Computed values

Formula & Space group & Functional & Hydrostatic piezoelectric strain constant [pC/N] & Algebraically smallest principal piezoelectric strain constant under a polar-axis field [pC/N] & Maximum shear piezoelectric coefficient [pC/N] & Maximum thickness-shear mode (TSM) coupling k² [%] \\
\hline
LaBiNb2O8 & P2 & DFT-r2SCAN & 3.0 & -3.2 & 58.8 & 10.2 \\